Computed values

With DFT (r2SCAN), we obtain for NiIrSr (Imma) a Debye temperature from elastic wave velocities of 277.5 K. With DFT (r2SCAN), we obtain for YKS2 (R-3m) a Debye temperature from elastic wave velocities of 352.8 K. Calculations on Sr2AgTl (P21/m) with DFT (PBEsol) yield a Debye temperature from elastic wave velocities of 100.3 K. Calculations on PtFeSe4 (P21/c) with DFT (r2SCAN) (remark: doubtful) yield a Debye temperature from elastic wave velocities of 325.1 K. Calculations on Al3Sc6Cd2Mg (C2/m) (on the lattice of MgCd2Sc6In3) with DFT (r2SCAN) yield a Debye temperature from elastic wave velocities of 358.1 K. Calculations on AlNi2Mg (P63/mmc) with MACE-MPA-0 (machine-learned potential) yield a Debye temperature from elastic wave velocities of 447.4 K. Calculations on Al4NP2As (Pmm2) with PET-MAD-S 1.6 (machine-learned potential) yield a Debye temperature from elastic wave velocities of 557.4 K. With DFT (PBEsol), we obtain for Ag3Rb2FrSb2 (R-3m) a Debye temperature from elastic wave velocities of 134.6 K.